First-principles data

PBEsol gives antimony incorporated on the silicon sublattice in PbSiGe$_2$ in No. 115 (1 in 8) a density of states N(E) averaged over approximately E$_F$ ± 0.4 eV of 0.178 states/eV per atom. PBEsol gives a (11$\bar{2}$0)-oriented film of ZrB$_2$ (about 8 Å thick, with Hf for the outermost Zr) a density of states N(E) averaged over approximately E$_F$ ± 0.2 eV of 0.449 states/eV per atom.